With DD-RSH-CAM, we obtain for a K dopant on a C site (K_C) in 4H-carborundum (substitutional site 2b, coordination number 4 with Si ligands, mean bond length at the site 1.88 Å) (remark: a lower state may be missing) a q_max (stable charge states) of 5 e.
Calculations on a C dopant on an O site (C_O) in tungstic oxide (P2₁/c, no. 14) (4e Wyckoff site, 2 W neighbours, mean distance 1.97 Å) with r2SCAN with HSE06 band edges (remark: a lower state may be missing; a further charge may be stable) yield a q_max (stable charge states) of 6 e and a lowest stable charge state q of 4 e.
Calculations on a Ge dopant on a Ti site (Ge_Ti) in rhombohedral barium titanium oxide with r2SCAN with HSE06 band edges (remark: a further charge may be stable) yield a q_max (stable charge states) of 2 e and a lowest stable charge state q of 0.00 e.
With r2SCAN+rVV10 with HSE06 band edges, we obtain for a Ga dopant on a Mo site (Ga_Mo) in rhombohedral molybdenum(IV) sulfide (remark: this method missed its lab check) a q_max (stable charge states) of 0.00 e.
Calculations on interstitial Li in Ta3N5 (Cmcm) with HSE (remark: a lower state may be missing; this method missed its lab check) yield a q_max (stable charge states) of 1 e and a lowest stable charge state q of 0.00 e.
Calculations on a Mo interstitial (Moᵢ) in diamond cubic elemental silicon with r2SCAN with HSE06 band edges (remark: a lower state may be missing) yield a q_max (stable charge states) of 1 e and a lowest stable charge state q of 0.00 e.
With HSE, we obtain for a Cu interstitial (Cuᵢ) in rutile titanium(IV) oxide (remark: a further charge may be stable; a lower state may be missing; this method missed its lab check) a q_max (stable charge states) of 3 e and a lowest stable charge state q of 0.00 e.
With r2SCAN+rVV10 with HSE06 band edges, we obtain for a F interstitial (Fᵢ) in hexagonal cadmium(II) selenide (remark: a lower state may be missing; a charge may not be stable; a further charge may be stable) a q_max (stable charge states) of 1 e and a lowest stable charge state q of -1 e.
With HSE, we obtain for a H dopant on an As site (H_As) in cubic boron monoarsenide a q_max (stable charge states) of 1 e and a lowest stable charge state q of -1 e.
Calculations on a Ru dopant on an In site (Ru_In) in Al₇InN₈ (Cm, no. 8) (alloy with an ordered atomic arrangement) with DD-RSH-CAM yield a q_max (stable charge states) of 3 e and a lowest stable charge state q of -2 e.
With HSE, we obtain for Ca on B's site in h-BN (P63/mmc) (remark: not checked against measurements) a q_max (stable charge states) of 1 e and a lowest stable charge state q of -1 e.
Calculations on a Cu interstitial (Cuᵢ) in tetragonal perovskite lead titanium oxide with r2SCAN with HSE06 band edges (remark: a lower state may be missing; a further charge may be stable) yield a q_max (stable charge states) of 3 e and a lowest stable charge state q of 0.00 e.
Calculations on La substituting for W in free-standing monolayer 2H-WSe₂ with dielectric-dependent range-separated hybrid r2SCAN (remark: a further charge may be stable) yield an upper end of the range of stable charges of 1 e and a minimum stable defect charge q_min of -2 e.
With r2SCAN with HSE06 band edges, we obtain for a P interstitial (Pᵢ) in zincite (zinc monoxide) (remark: a lower state may be missing; the guest may have taken a host atom's site; a further charge may be stable) a q_max (stable charge states) of 5 e.
Calculations on In on Zr's site in HfZrO4 (P-1) (an ordered alloy) with HSE (remark: not checked against measurements) yield a q_max (stable charge states) of 2 e and a lowest stable charge state q of -1 e.
With r2SCAN with HSE06 band edges, we obtain for interstitial Li in MgO (Fm-3m) (remark: a lower state may be missing) a q_max (stable charge states) of 1 e and a lowest stable charge state q of 0.00 e.
With DD-RSH-CAM, we obtain for La on Hf's site in HfO2 (Pca21) (remark: the carriers may be the host's own; a charge may not be stable; this method missed its lab check) a q_max (stable charge states) of 1 e.
With r2SCAN+rVV10 with HSE06 band edges, we obtain for a Nb dopant on an In site (Nb_In) in ZB indium monophosphide a q_max (stable charge states) of 2 e and a lowest stable charge state q of 0.00 e.
With HSE, we obtain for a Gd dopant on a Zn site (Gd_Zn) in IGZO (R3m, no. 160) (remark: a further charge may be stable; this method missed its lab check) a q_max (stable charge states) of 1 e and a lowest stable charge state q of 0.00 e.
Calculations on interstitial H in In4AsP3 (P-43m) (an ordered alloy) with HSE (remark: a charge may not be stable; a lower state may be missing; a further charge may be stable) yield a q_max (stable charge states) of 1 e and a lowest stable charge state q of -1 e.
Calculations on Mo on Al's site in YAG (Y3Al5O12) (Ia-3d) (on the 16a site with 6 O neighbours at a mean 1.92 Å) with r2SCAN with HSE06 band edges (remark: a further charge may be stable) yield a q_max (stable charge states) of 3 e and a lowest stable charge state q of 0.00 e.
With DD-RSH-CAM, we obtain for an O interstitial (Oᵢ) in 2H-molybdenum(IV) selenide (remark: a lower state may be missing; a charge may not be stable; this method missed its lab check) a q_max (stable charge states) of 0.00 e and a lowest stable charge state q of -1 e.
Calculations on Ag on Si's site in Si2ON2 (Cmc21) with r2SCAN with HSE06 band edges yield a q_max (stable charge states) of 1 e and a lowest stable charge state q of -3 e.
With r2SCAN with HSE06 band edges, we obtain for a C dopant on an Al site (C_Al) in zinc blende aluminum monophosphide (F-43m, no. 216) (remark: a further charge may be stable; this method missed its lab check) a q_max (stable charge states) of 1 e and a lowest stable charge state q of 0.00 e.